According to rev-vdW-DF2, CoAg₂GeSe₄ (space group Pmn2₁, no. 31) (AFM ↑↑↓↓) has a DOS near E_F (about ±0.4 eV) of 0.460 states/eV per atom, a largest local spin magnetic moment μ_spin of 1.935 Bohr magnetons and an E − E(parallel-spin start) of -18.72 meV per Co atom.

According to TM, B₈N₃As₄Sb (space group P3m1, no. 156) (remark: doubtful: it includes the strain energy of another functional's geometry) has an E_f of 0.33 eV per atom.

According to PBEsol, CoMo₇ (space group R3̄m, no. 166) (remark: not the ground state) has a c13 of 184.6 GPa, a c33 of 426.9 GPa, a c44 of 93.83 GPa, a largest local spin magnetic moment μ_spin of 1.426 Bohr magnetons, a ν_VRH of 0.331 and a longitudinal sound velocity v_l (polycrystalline) of 6.262 km s⁻¹.

According to PBE0, MgZrF6 (space group P4/mmm) (+0.8% biaxial strain in the (001) plane) has a computed E_gap of 2.59 eV.

According to LMBJ, monoclinic benzene (C₆H₆) has an electron band mass of 1.89 m₀.

At the r²SCAN level, Ti₅Co₆Ta (space group Cmmm, no. 65) (at a pressure of 20 GPa) shows a DOS near E_F (about ±0.4 eV) of 0.657 states/eV per atom, a spin polarization ratio near the Fermi energy of 34.31 % and a largest local spin magnetic moment μ_spin of 1.123 Bohr magnetons.

According to r²SCAN, CdPb₂SSe₂ (space group I4mm, no. 107) has an E_f of -0.65 eV per atom.

According to PBEsol, Cd₅Zn₃Sr₂ (space group P4̄m2, no. 115) has an E_f of -0.22 eV per atom.

According to r²SCAN, YLaSi₂O₇ (space group C2/c, no. 15) (C2 atomic arrangement with 33% mixed pairs) has a mean atomic volume of 13.9 Å^3/atom.

According to PET-OMat-S (machine-learned potential), Co₃Nb₂Si (space group P6₃/mmc, no. 194) has a bulk modulus of 204 GPa.

According to PET-OMat-S (machine-learned potential), LiMnAu4Zn2 (space group P4/mmm) (remark: not the ground state) has an E_f of -0.30 eV per atom.

According to rMS-RPBEl, AgCaTeCl (space group R3̄m, no. 166) has a harmonic mean of the directional hole effective masses of 0.541 m₀.